Computed values

We ran DFT (LDA) on rhombohedral GaZnScO4 (#160) and found that its cell volume per atom is 10.9 Å³ per atom.
We ran GFN1-xTB (tight binding) on rhombohedral ZrSi5C6 (#146) and found that its cell volume per atom is 12.0 Å³ per atom.